| Formula | Case | Functional | ⁶⁹Ga quadrupole coupling constant [MHz] | Voronoi spin population of the atom [electrons] |
|---|---|---|---|---|
| GaN | germanium at the gallium position next to cadmium at the gallium position, charge +1, spin 1/2, about C1 symmetry, nucleus: Ga with 4 N at 1.93 to 1.95 Å, 1.95 Å from the atom with the most spin, the lower in isotropic coupling's size of 2 such | PBEsol on HSE06 geometries | 10.3 | -0.001 |